Simulation summary

r2SCAN meta-GGA predicts that the (20-3) surface of RbNaLi6Si2O8 (C2/m) (ending in Li (out of Li2Si) over Rb0.5O2 (out of RbNaLi2O6), O, LiSi (out of Li2Si), Li (out of Li2Si), Rb0.5NaLi2O4 (out of RbNaLi2O6), O, LiSi (out of Li2Si) and Li2Si) has a surface relaxation Δz of the outer Li atoms (relative to the slab center, outward positive) of -0.05 Å.
r2SCAN meta-GGA predicts that the (100) Y6Co2Ga surface (Immm, #71) (Y termination above Y and Y2Co2Ga) has a μ_loc (topmost Co atoms) of 0.97 Bohr magnetons.
HSE06 hybrid DFT gives substitutional Bi (Bi_Si) in silicon (remark: further charges may be stable) a donor level (+/0) above Ev of 1.12 eV and a donor level (+/0) below Ec of 0.03 eV. When Si (diamond, Fd-3m) is measured, the defect level below the conduction band is 0.069 eV (for Bi, 300 K, donor).
r2SCAN meta-GGA predicts that the (001) palladium diphosphide surface (C2/c, #15) (a half-occupied layer of Pd termination above P, from the bulk band edges) has an electron affinity of 4.62 eV.
r2SCAN with HSE06 band edges predicts that a K-for-Ba substitution (K_Ba) in Ba4MgSi2N6 (Fddd, #70) (Wyckoff site 16g, x = 0.12, y = 0.12, z = 0.47) (remark: further charges may be stable) has an E_ZPL (electron capture, initial charge 0) of 2.10 eV, a lattice relaxation energy for electron capture by the 0 charge state of 0.58 eV, an average phonon energy for electron capture in charge state 0 of 66 meV, a lower bound on the Huang–Rhys factor S for electron capture in charge state 0 of 8.7, a classical activation energy for non-radiative electron capture by a centre of charge 0 of 1.00 eV and a luminescence peak if a centre of charge 0 captures an electron radiatively of 1.52 eV.
r2SCAN with HSE06 band edges predicts that Ga vacancy in AgGaS2 (Pna21) (in the growth that favours it most) (remark: further charges may be stable) has a defect formation energy with EF halfway between the VBM and CBM of 2.10 eV.
r2SCAN meta-GGA gives the (001) Mn2FeGe3 surface (Cmmm, #65) (2 Ge termination above Mn2FeGe) a work function of 5.01 eV.
r2SCAN with HSE06 band edges gives interstitial Li in rock-salt CaO (Fm-3m) (in the growth that favours it most) a defect formation energy with EF halfway between the VBM and CBM of 0.79 eV.
r2SCAN meta-GGA predicts that the (001) SmCuP2 surface (I4/mmm, #139) (a half-occupied layer of P termination above Sm) has a work function of 5.28 eV.
r2SCAN meta-GGA gives Lu2Ta2O7 (Fd-3m) a density of states at the Fermi energy including spin-orbit interaction of 0.09 per eV per atom and a cohesive energy with SOC of 7.23 eV/atom.
r2SCAN+rVV10 with HSE06 band edges predicts that a vacant Ta site (Va_Ta) in In2Ta3Cl9 (C2/m, #12) (8j position, fractional coordinates 0.13, 0.4, 0.14, at the defect's most favourable allowed chemical potentials) (remark: further charges may be stable) has a defect formation energy with EF halfway between the VBM and CBM of 2.16 eV.
r2SCAN meta-GGA predicts that the (100) surface of Ba3Si4 (P42/mnm) (ending in Si over 3 Si, Ba and 4 Ba) has a direction-averaged surface stress (tensile positive) of 0.5 N/m.
HSE06 hybrid DFT gives the (110) Ca3Al2As4 surface (C2/c, #15) (Ca termination above As, from the bulk band edges) an ionization potential of 3.65 eV.
r2SCAN meta-GGA gives V as a dilute alloying solute in Ni3Sn-type Mn3Sn (remark: it replaces Mn) a solution energy at the solubility limit of 0.23 eV, a volume change ΔV of -1.0 Å³ per solute atom and a magnetic moment of the solute atom of 2.1 Bohr magnetons.
HSE06 hybrid DFT gives the (310) Mg3NiO4 surface (Pm-3m, #221) (a half-occupied layer of Mg2O2 termination above MgO (out of MgNiO2) and Mg2O2, from the bulk band edges) an electron affinity of 0.66 eV.
HSE06 hybrid DFT predicts that a Ca–vacancy defect pair (Ca_Y–Va_O) in cubic yttrium oxide has a donor level (+/0) above Ev of 3.48 eV, a donor level (+/0) below Ec of 2.18 eV, an acceptor level (0/-) above Ev of 4.62 eV and an acceptor level (0/-) below Ec of 1.04 eV.
r2SCAN+rVV10 predicts that the (001) NpOI surface (P4/nmm, #129) (I termination above Np, from the bulk band edges) has an ionization potential of 4.48 eV.
r2SCAN+U gives a random alloy of YV0.375Al0.625O3 (Pnma) an alloy mixing energy E_mix of 10.0 meV atom⁻¹, a regular-solution coefficient of the mixing energy of 0.213 eV per shared site, a net spin magnetic moment per atom of 0.15 μB/atom, a mass density of 5.41 g/cm3 and a relative excess volume V^E/V_Vegard of 0.3 %.
r2SCAN meta-GGA predicts that the (100) CsLaP4O12 surface (P21, #4) (O termination above a half-occupied layer of O and PO, from the bulk band edges) has an ionization potential of 8.41 eV.
HSE06 hybrid DFT predicts that In_i diffusion in alumina (corundum, q = +1) (remark: this method missed its lab check) has a migration energy Em parallel to [0 0 1] of 1.53 eV.
r2SCAN with HSE06 band edges gives a F-for-O substitution (F_O) in Cu2HgO4 (I41/a, #88) (chemical potentials set by the host's decomposition products) a defect formation energy of the +1 charge state for EF at the valence band edge of -0.51 eV, a defect formation energy of the 0 charge state for EF at the valence band edge of 0.68 eV and a defect formation energy of the -1 charge state for EF at the valence band edge of 2.87 eV.
r2SCAN with HSE06 band edges gives Li vacancy in Li4SeO5 (C2/c) (site 8f at 0.11 0.17 0.44, in the growth that favours it most) (remark: further charges may be stable) a defect formation energy with EF halfway between the VBM and CBM of 1.45 eV.
r2SCAN with HSE06 band edges predicts that a vanadium-on-Zn antisite in BiZn2VO6 (P-1, #2) (atomic position 2i: 0.28, 0.39, 0.67) has a triple donor level (3+/2+) above Ev of 1.78 eV, a triple donor level (3+/2+) below Ec of 2.27 eV, a double donor level (2+/+) above Ev of 2.31 eV, a double donor level (2+/+) below Ec of 1.73 eV, a donor level (+/0) above Ev of 3.09 eV and a donor level (+/0) below Ec of 0.95 eV.
r2SCAN meta-GGA predicts that the (021) KVP2S7 surface (C2, #5) (S termination above S and P, from the bulk band edges) has an electron affinity of 4.58 eV.
r2SCAN with HSE06 band edges predicts that Al on Mg's site in BaMgAsF (P4/nmm) (in the growth that favours it most) has a defect formation energy of the +1 charge state for EF at the valence band edge of -1.42 eV and a defect formation energy of the 0 charge state for EF at the valence band edge of 0.74 eV.
r2SCAN meta-GGA predicts that the (101) Sn3GeO5 surface (P21, #4) (Sn termination above Sn and 2 O) has a direction-averaged surface stress (tensile positive) of 0.3 N/m.
r2SCAN+rVV10 predicts that the (10-10) cadmium sulfide surface (P63mc, #186) (a half-occupied layer of CdS termination above CdS) has an offset of occupied surface levels above the VB edge of 1.07 eV and a direction-averaged surface stress (tensile positive) of -0.3 N/m.
r2SCAN meta-GGA gives a (101)-oriented surface of tetrarooseveltite (bismuth arsenate) (Bi termination above O) a direction-averaged surface stress (tensile positive) of 1.9 N/m.
r2SCAN with HSE06 band edges gives a Li-for-Zn substitution (Li_Zn) in BaSrZn2O2Se2 (P3m1, #156) (1c position, (x, y, z) = (2/3, 1/3, 0.77)) (remark: further charges may be stable) an acceptor level (0/-) above Ev of 0.67 eV and an acceptor level (0/-) below Ec of 2.47 eV.
RPA+ on HSE06's orbitals predicts that Fe_i diffusion in silicon carbide (3C, q = 0, unpaired electrons: 2) (remark: this method missed its lab check) has a barrier to long-range migration in 3D of 2.86 eV.
r2SCAN meta-GGA gives Ge_i diffusion in scandium oxide (Ia-3, #206) (bixbyite, q = +4) an E_mig for 3D diffusion of 1.78 eV.
r2SCAN meta-GGA predicts that the (100) RbSm3F10 surface (Fm-3m, #225) (Sm termination above a half-occupied layer of Rb and 4 F) has a surface relaxation Δz of the outer Sm atoms (relative to the slab center, outward positive) of -1.11 Å.